Hf3Te2 (I4/mmm), [100] axis strained uniaxially by +4.5% by DFT-LDA => atomic volume 23.5 Å³ per atom
AlNbTi (P63/mmc) by rev-vdW-DF2 => DOS near E_F (about ±0.2 eV) 0.477 states/eV per atom, modulus of rigidity (Hill average) 75.41 GPa, Hill Young's modulus E_H 191.9 GPa, elastic stiffness constant C11 252.0 GPa, elastic stiffness constant C12 104.4 GPa, elastic stiffness constant C13 61.50 GPa
AgBi2In2Ni (F222) by mBEEF => atomic volume 22.2 Å³ per atom
AlGaNi (F-43m) by DFT-LDA => min. optical phonon freq. at Γ (imag. as negative) 216.3 cm⁻¹
InMnTi2 (Cmmm) by HSE => theoretical band gap 0.00 eV
MnFeGa2 (Fm-3m), on the lattice of MnFeAl2 by HSE => net magnetic moment μ 1.60 μB per atom
AuBrRb2 (R-3m) by GAM => direction-averaged hole mass m_h (harmonic mean) 2.628 m₀, modulus of rigidity (Hill average) 5.78 GPa, Hill Young's modulus E_H 14.86 GPa, elastic stiffness constant C11 18.77 GPa, elastic stiffness constant C12 6.45 GPa
Ag2B2TeS2Se (C2), +3.6% biaxial strain in the (001) plane by r²SCAN (remark: without LO-TO splitting) => highest-frequency Γ mode without LO–TO splitting 622 cm⁻¹
Au2Cu2SrY (P-3m1) by r²SCAN => theoretical density 8.783 g/cm^3, ⟨d_NN⟩ 2.784 Å, unit cell dimension a 4.460 Å, cell parameter along the c axis 7.658 Å, average Cu-site bond length (3 nearest neighbors) 2.575 Å
ordered Mg0.6Zn0.4S0.6Se0.4 (R3m), [1-100] axis strained uniaxially by -1.5% by GGA-PBEsol => atomic volume 22.4 Å³ per atom
In3Te2 (C2/m) by HSE => DOS near E_F (about ±0.4 eV) 0.291 states/eV per atom
BiBrMgS2 (C2/m) by GGA-PBEsol => mean electronic dielectric constant ε_∞ 7.482, static refractive index n(0) averaged over directions 2.735
C3Ge3Si2 (Fmm2) by PET-MAD-S 1.6 (machine-learned potential) (remark: without LO-TO splitting) => highest-frequency Γ mode without LO–TO splitting 734 cm⁻¹
ordered Ni2Sn0.5Si0.5O4 (F-43m), 4 GPa by r²SCAN => net magnetic moment μ 0.57 μB per atom
ordered YRu2GeAs0.5P0.5 (Amm2) by SOGGA => atomic volume 16.6 Å³ per atom
HfPdPtRh (Pmmm) by SevenNet-l3i5 (machine-learned potential) => atomic volume 16.1 Å³ per atom